Calculated properties

MS0 run on C26H26Br2N2Te3 [P-1] finished: electron effective mass m* = 1.90 m_0
MVS run on ClF6Na [R-3] (remark: doubtful) finished: electron effective mass m* = 1.98 m_0
r2SCAN run on rhombohedral bismuth iron oxide, +2% biaxial (11-20) strain at constant perpendicular cell length finished: electron effective mass m* = 4.40 m_0
PBEsol run on zircon-type ytterbium vanadate finished: electron effective mass m* = 1.11 m_0
HSE06 run on α-B [R-3m], +0.8% uniaxial strain along [11-20] (remark: doubtful: two programs disagree under PBEsol) finished: electron effective mass m* = 1.17 m_0; vs measured: unstrained B (β-rhombohedral, R-3m): electron mass 4.5 m_e
PBEsol run on AlGa6PSb6 [Imm2], biaxially strained by -2% in the (001) plane (remark: doubtful: the gap is so narrow that the bands may be inverted) finished: electron effective mass m* = 0.03 m_0
HSE06 run on CaSeTeZn [R3m] finished: electron effective mass m* = 0.16 m_0
PBEsol+D3(BJ) run on BaPb3O4 [Cmmm] (remark: doubtful: the gap is so narrow that the bands may be inverted) finished: electron effective mass m* = 0.11 m_0
SOGGA11 run on OsCuC5N6O [I4mm] (remark: doubtful) finished: electron effective mass m* = 2.78 m_0
PBEsol run on HgMg5SSe5 [R3] finished: electron effective mass m* = 0.17 m_0
HSE06+D3(BJ) run on C4H9PO4S [Pc] (remark: doubtful) finished: electron effective mass m* = 2.75 m_0
LDA run on BrFPb, two-dimensional crystal, same cell size and shape as PbFI finished: electron effective mass m* = 0.49 m_0
vdW-DF3-opt2 run on CdH2 [Pbcn] finished: electron effective mass m* = 0.24 m_0
PBEsol run on CaNPSr2 [Imma] finished: electron effective mass m* = 0.20 m_0
HSE06 run on N-Nb2O5 [C2/m], -1% biaxial strain in the (001) plane finished: electron effective mass m* = 0.69 m_0; vs measured: Nb2O5 (α): electron mass 4 m_e (oxygen-deficient, n-type, Seebeck effect)
PBEsol run on potassium lutetium sulfide [R-3m] finished: electron effective mass m* = 0.49 m_0
r2SCAN+D3(BJ) run on barium platinate [P6_322] (remark: doubtful) finished: electron effective mass m* = 1.78 m_0
GLLB-SC run on AlGa7Se6Te2 [P3m1], under uniaxial strain of +1% in the [1-100] direction finished: electron effective mass m* = 0.45 m_0
PBEsol run on Sc4GaN5 [I-4m2] (remark: doubtful) finished: electron effective mass m* = 0.93 m_0
PBEsol run on CsAuSe2 [P4/mbm], at 0.5 GPa finished: electron effective mass m* = 0.51 m_0
MS2 run on CaAl2S4 [I422] (remark: doubtful) finished: electron effective mass m* = 0.72 m_0
r2SCAN run on BaGe3O4 [P-62c], same cell size and shape as BaSn3O4 finished: electron effective mass m* = 0.43 m_0
r2SCAN+D3(BJ)-ATM run on Br14C20N4 [P-1], P = 3 GPa finished: electron effective mass m* = 1.53 m_0
r2SCAN run on C10H6Cl2N2S2 [P-1], P = 3 GPa finished: electron effective mass m* = 0.84 m_0
HSE06 run on Hg3Mg5S7Se [P3m1] finished: electron effective mass m* = 0.21 m_0
PBEsol run on palmierite-type barium orthovanadate, biaxially strained by +1% in the (0001) plane finished: electron effective mass m* = 1.94 m_0
r2SCAN run on B-type Sc2O3 [C2/m] finished: electron effective mass m* = 1.83 m_0
r2SCAN run on Cd4MgSe2Te3 [R3m] finished: electron effective mass m* = 0.12 m_0
r2SCAN+D3(BJ) run on BiGaIn2Te6 [Cm] finished: electron effective mass m* = 0.34 m_0
PBEsol run on B5P2As2Sb [R3m] finished: electron effective mass m* = 0.31 m_0
HISS run on Cl5K3Mn [I4/mcm] finished: electron effective mass m* = 0.44 m_0
HSE06 run on Ba3BiNa3Sb2 [P-62m] finished: electron effective mass m* = 0.15 m_0